First-principles data

crystal  space group  functional  remark  ΔH_mix relative to Ge3Si3N8 (Imm2) and Hf3Si3N8 (Imm2) [meV per atom]
HfGe2Si3N8  Cm  DFT (PBE)  doubtful: the cell and its end members may not have kept one structure  73.96